Simulation summary

* Cu3(AsF6)F6 [Im-3m], (100) surface, ending in half a plane of F over F: DFT-r2SCAN work function 8.63 eV
* orthorhombic Ga3Ti4Zn [No. 69], (111) slab, outermost layer Ti, subsurface Ga, Ti, Ga, Ti and Ga: DFT-r2SCAN work function 3.51 eV